We ran r2SCAN+rVV10 on the band of the Ga-O stretch of OH bonded to Ga (mixed with the bend of OH bonded to two Zn; the lower in wavenumber of 2 such; 2 modes per cell) at the reacting site before the step O-H* + MoO2Cl2 → O-MoO2Cl* + HCl on InGaZnO4 (amorphous, surface OH: 6.9 nm⁻²) (supercell cross-section 1.2 nm²) (remark: such values missed their lab check in r2SCAN+rVV10; one small patch, and a learned potential made the glass) and found that its harmonic wavenumber of the band's lowest mode is 616 cm-1, its harmonic wavenumber of the band's highest mode is 635 cm-1, its harmonic wavenumber (as seen by a field normal to the surface) is 623 cm-1 and its harmonic wavenumber (as seen by a field parallel to the surface) is 616 cm-1.
When 2H-MoS2 (P63/mmc) with Cl on 6.25% of the S sites (2.3×10²¹ cm⁻³) (bulk layered crystal, periodic array of neutral dopants, at the undoped r2SCAN+rVV10 lattice, site symmetry 3m, no spin-orbit coupling) is calculated with TASK on r2SCAN+rVV10 geometries (remark: not checked against measurements; another form is close in energy, and other methods may prefer it; its carriers are neither clearly free nor bound), the energy of the conduction valley at K relative to the valley between Γ and K (undoped host) is -0.072 eV.
We ran r2SCAN on SiC in P6_3mc (6H structure, tensile strain applied along [10-10], other strain components free to relax) (remark: this method missed its lab check) and found that its ideal tensile strength (first peak of the true stress) is 52.7 GPa and its ratio of the ideal strength to the Young's modulus is 0.106.
We ran HSE06 on a complex of zirconium at the hafnium position and an interstitial copper atom in monoclinic HfO2 (charge 0, spin 1/2, about C1 symmetry, nucleus: O with 1 Cu at 1.95 Å and 3 Hf at 2.11 to 2.17 Å, 4.03 Å from the atom with the most spin) (remark: this charge is never the stable one) and found that its principal ¹⁷O hyperfine value (smallest in size) is -15.0 MHz, its principal ¹⁷O hyperfine value (middle in size) is -15.3 MHz, its principal ¹⁷O hyperfine value (largest in size) is -42.8 MHz and its core-polarization part of the isotropic ¹⁷O hyperfine coupling is 7.27 MHz.
We ran harmonic transition-state theory on rev-vdW-DF2 on Rh(CF3C(O)CC(CF3)O)* → Rh* + CF3C(O)CC(CF3)O* on Rh(100) (remark: this method missed its lab check on barriers) and found that its log10 of the backward rate constant in s⁻¹ (300 °C, per site at unit coverages) is 4.5.
When an O vacancy with added 2 H near the interface of amorphous HfO2 on monolayer MoS2 (1.1 Å into the amorphous HfO2 from interface 1) is calculated with TASK (remark: one site in one model; shallow levels aren't counted; the passivant doesn't stay bonded at the defect; the defect moves or rebonds away from this site), the stable charge across the gap of monolayer MoS2 is 4 e.
When an O atom (bonded to 1 In and 3 Zn; 3.69 Å from the defect) at an O vacancy (charge 0; the missing O was bonded to 2 In and 2 Zn; nearest metals Zn at 1.8 Å, In at 2.2 Å, In at 2.2 Å, Zn at 2.4 Å and Zn at 3.1 Å) in indium zinc oxide (amorphous, 1 In per 3 Zn) is calculated with r2SCAN (remark: such values missed their lab check; a learned potential made the glass; it may ionize in a larger cell), the quadrupole coupling C_Q of ¹⁷O is -2.60 MHz and the field-gradient asymmetry η is 0.67.
We ran r2SCAN on thallium interstitial in amorphous Al2O3 (in charge state +2, EF = (E_VBM + E_CBM)/2, averaged over the most favourable site per cell) (remark: not checked against measurements; a learned potential made the glass; charge or spin leaves the guest in some cells; the glass settled further in some cells) and found that its solution energy (against bulk Tl) is 3.09 eV and its solution energy (against a free Tl atom) is 1.00 eV.
We ran HSE06 on r2SCAN geometries on an O atom (bonded to 1 Ga and 2 Zn; 3.79 Å from the defect) at an O vacancy holding one H (charge +1; as H on metal; the missing O was bonded to 2 Ga and 1 Zn; nearest metals Ga at 1.7 Å, Ga at 1.7 Å, Zn at 2.6 Å, Ga at 3.5 Å and Zn at 3.5 Å) in amorphous 2:3:1 indium-gallium-zinc oxide (remark: such values missed their lab check; a learned potential made the glass; includes a lasting rearrangement of the glass) and found that its quadrupole coupling C_Q of ¹⁷O is -3.13 MHz.
We ran r2SCAN on interstitial O near the interface of HfO2/SiO2 on Si(110) (0.7 Å into the amorphous SiO2 from interface 1, the upper (110) face of Si against SiO2, bonded to 2 Si at charge 0, bonded to 2 Si at charge -2, Fermi level at the VBM of Si, against O2 molecules) (remark: one site in one model; its rebonding leaves an atom further out short of a bond; its depth differs with its charge; not checked against measurements) and found that its formation energy (charge -1) is -0.46 eV and its formation energy (charge -2) is 0.40 eV.
When SiH3 on Ni-terminated δ-Ni2Si(100) (b < a < c setting) with 5.7 Cl nm⁻² preadsorbed (cell cross-section 1.05 nm^2) is calculated with rev-vdW-DF2, the shortest bond from adsorbate Si to surface Ni is 2.30 Å, the shortest bond from adsorbate H to surface Ni is 1.62 Å and the longest Si-H bond length within the adsorbate is 1.67 Å.
When an Al atom (bonded to 3 Cl, and to 2 N of the surface) of intact adsorbed AlCl3 on AlN (10-10) face with all top aluminum sites singly occupied by NH2 and all top nitrogen sites singly occupied by hydrogen (surface concentration Γ = 1.08 nm⁻²) is calculated with PBEsol ΔSCF on r2SCAN+rVV10 geometries (remark: its lab check passed, but had no case like this), the core-level Al 2p3/2 binding-energy shift (relative to the substrate's own line) is 0.96 eV.